compound, space group, system, functional, remark, result
Y2ScAg, P4/mmm, -, SevenNet-0 (machine-learned potential), -, incompressibility 60 GPa
Y3RhNi, P2_1/m, -, GAM, -, density of states within about 0.2 eV of the Fermi energy 0.863 states/eV per atom
CoAsP, P2_1/c, -, DFT-PBEsol, -, average volume per atom 13.8 Å³ per atom
VTe3, P2_1/m, "2D sheet, 2 monolayers", rev-vdW-DF2, -, work function Φ 4.85 eV
FeCoAl, P3m1, "neutral iron on the cobalt site (8-fold site), 36-atom host supercell", DFT (r2SCAN), doubtful: a reported test of magnetic order or of stability may not show what is said of it, density of states within about 0.4 eV of the Fermi energy 0.560 states/eV per atom; spin polarization around the Fermi energy -34.07 %; total magnetic moment per cell 41.87 μB
MgLaPdAg, R3m, "(11-20) surface, 9.3 Å slab", r2SCAN+rVV10, -, work function Φ 3.56 eV
Mn4AlC2As, P-6m2, "(11-20) surface, 5.8 Å slab", HISS, doubtful, work function Φ 4.43 eV
Sc2Ag2SnS6, C2/m, -, DFT (r2SCAN), -, hole eff. mass (directional harmonic avg.) 0.710 m₀
MgRuO4, P2/c, -, BEEF-vdW, -, density of states within about 0.4 eV of the Fermi energy 0.644 states/eV per atom
HgZn5Te6, R3, "neutral zinc on the tellurium site (site 2 of 4), 24-atom host supercell", hybrid DFT (HSE06), -, computed maximum gap around the Fermi energy 0.439 eV; computed energy gap between occupied and unoccupied states 0.000 eV
Au3Ag12In, P4/mmm, "neutral silver vacancy (site 5 of 5), vs. pure elements, 32 atoms/cell", DFT-PBEsol, -, E_f 0.77 eV
CrMnAl2, P4mm, "(110) surface, 10.2 Å slab", HSEsol, doubtful: it includes the strain energy of another functional's geometry, surface energy σ 2.17 J/m^2